When monoclinic Ni2PtCo3 (C2/m) is calculated with PET-OMat-S (machine-learned potential), the shear modulus (Hill average) is 94.46 GPa, the Young's modulus (Hill average) is 241.3 GPa, the Poisson's ratio (Hill average) is 0.277, the longitudinal speed of sound in a polycrystal is 5.161 km/s, the transverse speed of sound in a polycrystal is 2.865 km/s and the elastic Debye temperature is 417.7 K. We ran GGA-PBEsol on Hf_Ti (site 2 of 2) in γ-trititanium pentaoxide (1/12 substitution) and found that its density of states within about 0.4 eV of the Fermi level is 0.648 states/eV per atom. When the (100) surface of SrZnRhSn2 (P4/nmm) (6.9 Å film) is calculated with GGA-PBEsol, the surface energy is 0.95 J/m2. When orthorhombic ZnPb3STe3 (110) (Amm2) (10.3-Å-thick slab) is calculated with GGA-PBEsol, the ionization potential is 4.74 eV.